Calculated properties

α-cristobalite SiO2(101) slab bearing 4.9 single silanols (≡Si-OH) per square nanometer of surface, loss peak (mostly the O-H stretch of hydrogen-bonded OH bonded to Si; the lower in wavenumber of 2 such) in the infrared difference spectrum (after less before, reacting groups only, field normal to the surface, 20 cm-1 line width) of the step O-Ru(C5H5)(CO)2* + H2O → O-Ru(OH)(CO)2* + CpH (earlier: RuCpEt(CO)2 binds at O-H and loses Et as C2H6), 1.6 nm² cell; r2SCAN+rVV10 (remark: such values missed their lab check in r2SCAN+rVV10; the product may have lower forms); harmonic wavenumber 3472 cm-1